When the point defect Hᵢ⁰ in Ni₇Ir₃ in C2/m (periodic cell with 30 atoms) is calculated with r2SCAN meta-GGA, the largest shift of a host atom is 0.050 Å.

We ran r2SCAN+rVV10 on a (010)-oriented Ni₂ZrMg surface in Amm2 (8.4 Å thin film) and found that its density of states within about 0.2 eV of the Fermi level is 0.756 states/eV per atom.

We ran r2SCAN meta-GGA on Ni8Pd2AlGa5 in I4/mmm and found that its density is 9.092 g/cm³, its mean distance to the nearest neighbour is 2.491 Å, its lattice constant a is 5.386 Å, its lattice constant c is 13.32 Å, its mean distance from Al to its 12 nearest neighbours is 2.535 Å and its mean distance from Ga to its 12 nearest neighbours is 2.575 Å.

We ran PET-MAD-S 1.6 (machine-learned potential) on the point defect Krᵢ⁰ in InAg₁₂Au₃ in P4/mmm (32 atoms per supercell, pure elements as reference) and found that its formation energy is 7.01 eV.

We ran optB88-vdW on CaLa2Ag2Al7 in R3m (remark: doubtful: it includes the strain energy of another functional's geometry) and found that its formation energy is -0.45 eV per atom.

When I substituting for Se (site 2 of 2) in Pb2SeTe in P2/m (1 in 6) is calculated with r2SCAN meta-GGA, the lattice constant a is 7.820 Å, the lattice constant b is 4.580 Å, the lattice constant c is 11.04 Å, the mean distance from the doped site to its 6 nearest neighbours is 3.406 Å and the change in volume per atom is 2.728 %.

When Ga₂ZnMgSc₄ in P4/mmm is calculated with PET-OMat-S (machine-learned potential), the energy of mixing from Sc2ZnGa and Sc2MgGa in the Fm-3m structure is -1.039 meV/atom.

We ran r2SCAN meta-GGA on a neutral Cu interstitial in Zr3NiCu2Al3 in P31m (27-atom cell) and found that its density of states within about 0.4 eV of the Fermi level is 0.509 states/eV per atom.

We ran r2SCAN+rVV10 on a (010)-oriented Al₄CuNi₂ surface in Amm2 (6.9 Å thin film) and found that its work function is 4.21 eV.

When the point defect v_Ni⁰ in NiCoV₂Si₂ in R3̄m (24 atoms per supercell, pure elements as reference) is calculated with r2SCAN meta-GGA, the formation energy is 1.63 eV.

When TaCaSr₂O₆ in C2/m is calculated with TPSS, the density of states within about 0.4 eV of the Fermi level is 0.956 states/eV per atom.

We ran rMS-RPBEl on a (112̄0)-oriented PtIrMg₄Si₂ surface in P6̄m2 (4.2 Å thin film) and found that its work function is 3.86 eV.

We ran r2SCAN+D3(BJ)-ATM on a (100)-oriented ZrCa₂O₄ surface in Pbam (5.7 Å thin film) and found that its ionization potential is 5.30 eV.

We ran r2SCAN meta-GGA on the point defect V_S⁰ (next to 4 Cd and 2 Mg) in Cd₂Mg₂S₃Te in Cmmm (periodic cell with 32 atoms) (remark: doubtful: the average over energy may be far from the value at the Fermi level itself, and can even change the other way) and found that its density of states within about 0.4 eV of the Fermi level is 0.031 states/eV per atom.

When the point defect In_Si (site 1 of 3) in Pt₃FeY₂Si₄ in C222 (1 out of 12) is calculated with r2SCAN meta-GGA (remark: doubtful: the average over energy may be far from the value at the Fermi level itself, and can even change the other way), the density of states within about 0.4 eV of the Fermi level is 0.387 states/eV per atom.

We ran r2SCAN meta-GGA on a (101̄1)-oriented AlZn₄ surface in R3̄m (9.6 Å thin film) and found that its work function is 4.22 eV.